First-principles data

Crystal  Symmetry  Method  Remark  Result
tetragonal As4La2MgNi3  P-4m2  DFT (r2SCAN)  metallic, and in good metals electrons carry most of the heat  bulk-to-shear modulus ratio 2.07; longitudinal elastic wave velocity (vl) 4.82 km s⁻¹; shear-wave speed cs 2.61 km s⁻¹; mean sound velocity vm 2.92 km s⁻¹; Debye temperature θD 330 K; κ_min 0.81 W/m-K
La2NiIr4Ga3  P-4m2  DFT (r2SCAN)  -  plasma frequency 2.89 eV; r.m.s. Fermi speed 3.24 ×10⁵ m/s; ρ·λ 20.9 ×10⁻¹⁶ Ω m²; minimum unscreened plasma frequency 1.70 eV; largest principal value of ωp 3.34 eV; ρ0λ along the best axis 16.0 ×10⁻¹⁶ Ω m²
rhombohedral CrMg2S8Y3  R-3m  DFT (r2SCAN)  -  bulk-to-shear modulus ratio 2.53; longitudinal elastic wave velocity (vl) 5.72 km s⁻¹; shear-wave speed cs 2.91 km s⁻¹; mean sound velocity vm 3.26 km s⁻¹; Debye temperature θD 341 K; κ_min 0.79 W/m-K
trigonal MgN6Re2Sr3  P-3m1  r²SCAN + spin-orbit coupling  -  r2SCAN band gap with spin-orbit coupling 1.40 eV